Calculated properties

* PmZn3P3 [P63/mmc]: r²SCAN in-plane (ab) hole effective mass 0.36 m_0, hole effective mass along c 0.70 m_0
* BiCdBaK2Sb [Pmc21]: HSE06 calculated VBM–CBM gap 0.43 eV
* Ga2RhSr [Pnma]: r²SCAN Fermi-level DOS projected onto Sr 4d orbitals (per eV per Sr atom) 0.21, Fermi-level DOS projected onto Rh 4d orbitals (per eV per Rh atom) 0.32, Fermi-level DOS projected onto Ga 4s orbitals (per eV per Ga atom) 0.018, Fermi-level DOS projected onto Ga 4p orbitals (per eV per Ga atom) 0.22
* EuRbPS4 [P21/m]: r2SCAN+rVV10 size of the Eu NMR quadrupolar coupling C_Q 197 MHz, maximum europium nuclear quadrupole resonance (NQR) frequency 57.3 MHz, principal EFG component V_zz at the P site 0.84 ×10²¹ V/m², P quadrupolar asymmetry parameter η_Q 0.37
* C8H18N10S2 [P-1]: r2SCAN+rVV10 hole effective mass m_h* at 12° from the (100) normal 8.9 m_0, hole mass m_h at 13° off the b-axis 31 m_0
* ZnAgIrLa2 [P21/m]: r²SCAN D(E_F) with spin-orbit interaction 0.59 per eV per atom
* garnet-type In2Sr3Ge3O12: r²SCAN volume 13.4 A^3/atom
* CuPd9Nb2 [P4/mmm]: r²SCAN real part of the dielectric constant at a wavelength of 633 nm -1.4, ε_2 at 633 nm 44
* Ga4NiBa [Pmma]: r²SCAN λ_dip (reflectance) 680 nm, reflectivity at the dip wavelength 54 %
* CoRbCs2F6 [Immm]: r2SCAN+U conduction-band density-of-states effective mass 20 m_0, electron effective density of states (Nc) at 300 K 2.3e+21 per cm³, energy of the next same-spin conduction band above the lowest conduction band 0.19 eV, hole DOS mass m_dh 25 m_0, N_V (300 K) 3.1e+21 per cm³, valence-band separation E_v1 − E_v2 within the VBM spin channel 0.04 eV
* NbK2Br2Cl4 [C2/m]: r2SCAN+rVV10 calculated VBM–CBM gap 0.13 eV
* In3Co2La3 [C2/m]: r²SCAN lanthanum 5d occupation number per atom 2.3, occupied La 5d band center relative to the Fermi level -2.09 eV, lanthanum 4f occupation number per atom 0.2, occupied La 4f band center relative to the Fermi level -1.28 eV, cobalt 3d occupation number per atom 8.0, occupied Co 3d band center relative to the Fermi level -1.54 eV
* NpPa3N7 [Cmcm]: HSE06 calculated minimum direct band gap 2.23 eV
* C10H8N2O8 [P21/c]: r2SCAN+rVV10 bulk modulus B_0 24 GPa
* InPd6Sc5 [Immm]: r²SCAN abs. cross section per particle volume (small sphere in water, 400–700 nm) 28 μm²/μm³, abs. cross section per particle volume (small sphere in water, 700–1350 nm) 6.4 μm²/μm³
* Tc6Cs4Se13 [C2/c]: r2SCAN+rVV10 NN Se–Se separation 2.39 Å, distance between the nearest technetium and selenium atoms 2.48 Å, distance between the nearest cesium and selenium atoms 3.39 Å
* AuVNb6 [Cmmm]: r²SCAN magnitude of the V spin magnetic moment with spin-orbit coupling 0.49 Bohr magnetons, total spin moment M_spin with spin–orbit coupling (SOC) 0.58 μB per formula unit
* Au2LaGe3 [I4/mmm]: r²SCAN Im ε_inter at ħω = 0.5 eV 68, Im ε_inter at ħω = 0.75 eV 42, Im ε_inter at ħω = 1 eV 34, Im ε_inter at ħω = 1.25 eV 24, Im ε_inter at ħω = 1.5 eV 22, Im ε_inter at ħω = 2 eV 22
* GaZn5Au8 [I-4]: r²SCAN real part of the dielectric constant at a wavelength of 633 nm -26, ε_2 at 633 nm 11
* IrTe2Br [R3m], 193Ir Mössbauer spectrum: r2SCAN+rVV10 δ_IS (Ir, rel. to Ir metal) -0.37 mm/s
* IrTlLi6O6 [R-3m]: r²SCAN elastic stiffness C11 167 GPa, elastic stiffness C12 76.7 GPa, elastic stiffness C13 58.1 GPa, elastic stiffness C33 211 GPa, elastic stiffness C44 58.4 GPa, elastic stiffness C14 9.6 GPa
* Rh2Y3 [P-3m1]: r²SCAN ⟨V_Bader⟩(Y) 17.4 Å³, ⟨V_Bader⟩(Rh) 33.0 Å³
* IrSrO3 [R-3c]: r²SCAN iridium 5d occupation number per atom 6.7, occupied Ir 5d band center relative to the Fermi level -3.77 eV, oxygen 2p occupation number per atom 5.0, occupied O 2p band center relative to the Fermi level -4.27 eV
* Sn2Cs3Br5Cl2 [I4/mmm]: r2SCAN + spin-orbit coupling r²SCAN energy gap with spin-orbit interaction 0.82 eV